{"formula": "InGaSe2", "case": "sheet, +2% uniaxial strain along a shortest lattice vector", "xc": "PET-OMat-S+D3(BJ) (machine-learned potential)", "minimum optical phonon frequency ω_min at the Γ point (imaginary modes negative) [cm-1]": 41.58}
{"formula": "B3 AlP", "case": "under uniaxial strain of -1.6% in the [110] direction", "xc": "r2SCAN", "static relative permittivity": 9.5, "measured": "unstrained AlP (zincblende, F-43m): static permittivity 9.8"}
{"formula": "SrSnS3", "sg": "P63mc", "xc": "RPBE", "remark": "doubtful: the gap is so narrow that the bands may be inverted", "hole conductivity effective mass (directional harmonic mean) [m0]": 0.727}
{"formula": "monoclinic Mg₃CdZn₂O₆", "sg": "Cm, monoclinic", "xc": "PBEsol+U", "electron effective mass [m0]": 0.27}
{"formula": "cubic SnO₂", "sg": "Fd3̄m, cubic", "xc": "HSE06", "theoretical band gap [eV]": 3.67, "measured": "SnO2 (phase not stated): band gap 3.5 eV (approximate value, undoped n-type)"}
{"formula": "PtCo3Si4", "sg": "Amm2", "case": "+1.5% biaxial strain in the (010) plane", "xc": "PBEsol", "magnetic moment [μB per atom]": 0.15}
{"formula": "maricite NaMnPO₄", "sg": "Pnma, orthorhombic", "xc": "PBEsol", "remark": "not the ground state; doubtful", "hole conductivity effective mass (directional harmonic mean) [m0]": 4.364}
{"formula": "trigonal WTaRh₃Al₇", "sg": "P312, trigonal", "xc": "r2SCAN", "enthalpy of formation [eV per atom]": -0.38}